Computed values

(Zn, Zr)-codoped w-AlN with Zn on 25% and Zr on 25% of cation sites, σ = 0, monodomain, single SQS configuration, Al24Zn12Zr12N48 | HSE06 (remark: the same calculation in r2SCAN+rVV10 missed its lab check) | piezoelectric tensor component d33 24.5 pm/V | piezoelectric tensor component d31 -8.5 pm/V | piezoelectric tensor component d15 -3.1 pm/V | substrate-clamped piezoelectric response d33,f along c 13.92 pm/V
4H-SiC (P63mc) with P on 2.78% of the Si sites (1.3×10²¹ cm⁻³), periodic array of neutral dopants, site beside 4 C (quasi-cubic), at the undoped r2SCAN lattice, site symmetry 3m | r2SCAN (remark: not checked against measurements; another form is close in energy, and other methods may prefer it) | change in Fermi level penetration into the conduction band caused by the spin–orbit interaction (undoped host, rigid-band model, matched electron concentration) 0.000 eV
OH⁻ attack on SiH(SiH3)2-H (a cluster representing silicon) with Si–H cleavage in water, explicit solvation by 2 further H2O, 1 mol dm⁻³ etchant, by an associative mechanism | ωB97M-V/SMD//B3LYP-D4 (remark: this method missed its lab check; no saddle was found, so a constrained structure stands in for it) | Gibbs energy of the Si–H cleavage transition state (TS2) at 25 °C measured from the reactants at infinite separation 62.2 kJ mol⁻¹
NiCl2(10-14), ligand transfer Cl* + HCOOH → HCOO* + HCl, which hands HCOO to a top Ni atom (originally bonded to 5 Cl), 1.44 nm² cell | RPBE//r²SCAN+rVV10 (remark: r2SCAN+rVV10 missed its lab check on barriers; a lower path may exist) | barrier height measured from the adsorbed state 1.30 eV | saddle-point energy relative to the separated reactants 1.01 eV | activation energy of the reverse reaction, measured from the adsorbed products 0.07 eV | effective barrier including desorption, defined as the largest rise from any state to a later state 1.30 eV
C11b MoSi2(110) / CsCl-type RhAl(110) junction, from bottom to top, interface supercell of 8:11 surface cells, strain no more than 2.2%, close-packed rows 13° off those of the crystal before | LAK + Landauer transport (remark: the same calculation in r2SCAN missed its lab check on sharp joins of pure metals; an idealized interface; sensitive to the cell, as the crystal has few channels) | ASR (area-specific resistance) 16.9 fΩ m² | mode-averaged reflection probability of electrons injected from the bottom MoSi2 electrode 57.4 % | R̄ (incident from the upper RhAl) 89.3 % | area-normalized Landauer conductance 0.04341 ×10¹⁵ S/m²
Te substituting for Se in freestanding pentagonal-structured monolayer PdSe2 | rev-vdW-DF2 | favoured charge state q for EF in the middle of the gap 0.00 e
pair of neutral Al and In atoms in vacuum, lowest-lying state found, central collision (b = 0), energy in the centre-of-mass frame | scalar-relativistic Hartree-Fock (remark: not checked against measurements) | r_min(E = 1 eV) 2.121 Å | r_min(E = 3 eV) 1.922 Å | r_min(E = 10 eV) 1.624 Å | r_min(E = 30 eV) 1.316 Å | r_min(E = 100 eV) 1.019 Å | r_min(E = 300 eV) 0.783 Å
gas-phase oxidative addition Ru(chd)(CO)2 + H2 → RuH2(chd)(CO)2, chd: 1,3-cyclohexadiene | ωB97X-D3(BJ) (remark: a species has a lower, rearranged form; the path may end in a higher isomer of the product) | charge on the ruthenium centre in the product by Hirshfeld partitioning 0.27 e